First-principles data

At the DFT (PBEsol) level, Si2GeSn (space group P3m1) shows a lattice constant a of 4.062 Å and a lattice constant c of 6.731 Å.
At the DFT (PBEsol) level, Cd substituting for In in KInTe2 (space group I4/mcm) (1 in 8) shows a lattice constant a of 8.496 Å, a lattice constant c of 7.344 Å, a mean distance from the doped site to its 4 nearest neighbours of 2.855 Å and a change in volume per atom of -0.641 %.